First-principles data

We ran DFT-PBEsol on a neutral vacancy on the As sublattice (next to 1 Al and 3 Ga) in CuPt-ordered Ga₀.₅Al₀.₅As (supercell size: 28 atoms) and found that its mean outward displacement of first-shell atoms from the defect site is -0.283 angstrom and its maximum host-atom displacement is 0.305 angstrom.

When a neutral Cd-on-Sn antisite defect (site 2 of 2) in MgCdSn₂O₆ (#146) (supercell size: 40 atoms) is calculated with DFT-PBEsol, the mean outward displacement of first-shell atoms from the defect site is 0.111 angstrom and the maximum host-atom displacement is 0.132 angstrom.

We ran DFT-PBEsol on a neutral vacancy on the Y sublattice in YB₆ (#221) (supercell size: 28 atoms) and found that its mean outward displacement of first-shell atoms from the defect site is -0.009 angstrom and its maximum host-atom displacement is 0.011 angstrom.

When a neutral Zn-on-Mg antisite in Mg2ZnO3 (C2/m) (under -1% of biaxial strain in the (11-20) plane ({110} on the underlying cubic axes), 24-atom cell) is calculated with DFT-PBEsol, the mean outward displacement of first-shell atoms from the defect site is 0.025 angstrom and the maximum host-atom displacement is 0.030 angstrom.

We ran DFT-PBE on a neutral vacancy on the As sublattice (site 4 of 5) in Ga₅Al₂P₂As₅ (#8) (supercell size: 42 atoms) and found that its mean outward displacement of first-shell atoms from the defect site is -0.242 angstrom and its maximum host-atom displacement is 0.375 angstrom.

We ran DFT-PBE on a neutral Al-on-P antisite (site 3 of 3) in GaAl3P3As (Pmm2) (32-atom cell) and found that its mean outward displacement of first-shell atoms from the defect site is 0.156 angstrom and its maximum host-atom displacement is 0.193 angstrom.

When a neutral vacancy on the N sublattice (next to 3 Hf and 3 Ti) in Hf₂Ti₂CN₃ (#166) (supercell size: 32 atoms) is calculated with DFT-PBEsol, the mean outward displacement of first-shell atoms from the defect site is 0.047 angstrom and the maximum host-atom displacement is 0.078 angstrom.

When a neutral S-on-Se antisite in SnSeS (Imma) (24-atom cell) is calculated with DFT (r2SCAN), the mean outward displacement of first-shell atoms from the defect site is -0.016 angstrom and the maximum host-atom displacement is 0.025 angstrom.

We ran DFT-PBEsol on a neutral Si vacancy in MoGeSi (Pnma) (24-atom cell) and found that its mean outward displacement of first-shell atoms from the defect site is 0.010 angstrom and its maximum host-atom displacement is 0.095 angstrom.

When a neutral Sb vacancy in LaPtSb (F-43m) (24-atom cell) is calculated with DFT-PBEsol, the mean outward displacement of first-shell atoms from the defect site is 0.165 angstrom and the maximum host-atom displacement is 0.165 angstrom.

When a neutral vacancy on the Y sublattice in YCu₂ (#74) (supercell size: 24 atoms) is calculated with DFT-PBEsol, the mean outward displacement of first-shell atoms from the defect site is -0.030 angstrom and the maximum host-atom displacement is 0.158 angstrom.

We ran DFT-PBEsol on a neutral vacancy on the Ge sublattice in ordered Ge₁.₅Si₁.₅N₄ (#174) (supercell size: 42 atoms) and found that its mean outward displacement of first-shell atoms from the defect site is 0.032 angstrom and its maximum host-atom displacement is 0.226 angstrom.

We ran DFT (r2SCAN) on a neutral vacancy on the Ta sublattice in TiTaAl₆ (#123) (supercell size: 32 atoms) and found that its mean outward displacement of first-shell atoms from the defect site is -0.007 angstrom and its maximum host-atom displacement is 0.123 angstrom.

When a neutral Hf-on-Zr antisite defect in ordered Hf₀.₅Zr₀.₅C (#166) (supercell size: 28 atoms) is calculated with DFT-PBEsol, the mean outward displacement of first-shell atoms from the defect site is -0.014 angstrom and the maximum host-atom displacement is 0.014 angstrom.

When a neutral Ga-on-Al antisite in In2GaAlN4 (I-42m) (32-atom cell) is calculated with DFT-PBE, the mean outward displacement of first-shell atoms from the defect site is 0.055 angstrom and the maximum host-atom displacement is 0.055 angstrom.

When a neutral vacancy on the O sublattice (next to 1 Mg and 3 Zn) in ordered Mg₀.₂₅Zn₀.₇₅O (#38) (supercell size: 32 atoms) is calculated with DFT-PBEsol, the mean outward displacement of first-shell atoms from the defect site is -0.148 angstrom and the maximum host-atom displacement is 0.270 angstrom.

We ran DFT-PBE on a neutral vacancy on the Ge sublattice (site 1 of 6) in SnSi₅Ge₆ (#6) (supercell size: 24 atoms) and found that its mean outward displacement of first-shell atoms from the defect site is -0.174 angstrom and its maximum host-atom displacement is 0.418 angstrom.

When a neutral vacancy on the Si sublattice (site 2 of 4) in Sn₄Si₄C₅Ge₃ (#6) (supercell size: 32 atoms) is calculated with DFT (r2SCAN), the mean outward displacement of first-shell atoms from the defect site is 0.084 angstrom and the maximum host-atom displacement is 2.130 angstrom.

When a neutral N vacancy (site 4 of 4) in TaNb4CN4 (P3m1) (40-atom cell) is calculated with DFT-PBE, the mean outward displacement of first-shell atoms from the defect site is 0.024 angstrom and the maximum host-atom displacement is 0.027 angstrom.

When a neutral vacancy on the Ga sublattice (4-fold site) in Pd₃Ga₇ (#229) (supercell size: 40 atoms) is calculated with DFT (r2SCAN), the mean outward displacement of first-shell atoms from the defect site is 0.070 angstrom and the maximum host-atom displacement is 0.295 angstrom.

We ran DFT-PBEsol on a neutral vacancy on the Cl sublattice in anhydrite-type NaO₄Cl (supercell size: 36 atoms) and found that its mean outward displacement of first-shell atoms from the defect site is -0.219 angstrom and its maximum host-atom displacement is 1.039 angstrom.

We ran DFT-PBE on a neutral vacancy on the K sublattice in KPb₂ (#227) (supercell size: 24 atoms) and found that its mean outward displacement of first-shell atoms from the defect site is -0.037 angstrom and its maximum host-atom displacement is 0.169 angstrom.

We ran DFT (r2SCAN) on a neutral vacancy on the Zn sublattice (next to 3 Pd and 9 Zn) in PdZn₃ (#187) (supercell size: 36 atoms) and found that its mean outward displacement of first-shell atoms from the defect site is -0.047 angstrom and its maximum host-atom displacement is 0.071 angstrom.

When a neutral vacancy on the Mg sublattice in ordered Mg₀.₅Zn₀.₅Se (#156) (supercell size: 36 atoms) is calculated with DFT-PBEsol, the mean outward displacement of first-shell atoms from the defect site is -0.214 angstrom and the maximum host-atom displacement is 0.253 angstrom.

When a neutral Y vacancy (4-fold site) in LaY2LuO6 (Pm) (30-atom cell) is calculated with DFT-PBEsol, the mean outward displacement of first-shell atoms from the defect site is 0.392 angstrom and the maximum host-atom displacement is 1.144 angstrom.

We ran PBE+D3(BJ) on a neutral vacancy on the S sublattice in ordered AlSe₀.₅S₀.₅ (#187) (supercell size: 32 atoms) and found that its mean outward displacement of first-shell atoms from the defect site is -0.178 angstrom and its maximum host-atom displacement is 0.179 angstrom.

When a neutral vacancy on the Al sublattice (site 2 of 3) in InAl₅N₆ (#146) (supercell size: 24 atoms) is calculated with DFT (r2SCAN), the mean outward displacement of first-shell atoms from the defect site is 0.211 angstrom and the maximum host-atom displacement is 0.219 angstrom.

When a neutral vacancy on the Se sublattice (site 3 of 3) in ordered InSe₀.₇₅S₀.₂₅ (#156) (supercell size: 32 atoms) is calculated with r2SCAN+D3(BJ), the mean outward displacement of first-shell atoms from the defect site is -0.248 angstrom and the maximum host-atom displacement is 0.253 angstrom.

When a neutral vacancy on the O sublattice in NiAs-type BaO (supercell size: 36 atoms) is calculated with DFT (r2SCAN), the mean outward displacement of first-shell atoms from the defect site is 0.088 angstrom and the maximum host-atom displacement is 0.088 angstrom.

We ran DFT-PBE on a neutral vacancy on the Co sublattice in Co₄Al₃Fe (#229) (supercell size: 32 atoms) and found that its mean outward displacement of first-shell atoms from the defect site is -0.070 angstrom and its maximum host-atom displacement is 0.073 angstrom.

When a neutral vacancy on the Ti sublattice (site 1 of 2) in LiSbTi₂S₆ (#146) (supercell size: 30 atoms) is calculated with DFT-PBE, the mean outward displacement of first-shell atoms from the defect site is 0.038 angstrom and the maximum host-atom displacement is 0.358 angstrom.

When a neutral Sb-on-As antisite defect (site 4 of 5) in In₄Al₂As₅Sb (#8) (supercell size: 36 atoms) is calculated with DFT (r2SCAN), the mean outward displacement of first-shell atoms from the defect site is 0.133 angstrom and the maximum host-atom displacement is 0.156 angstrom.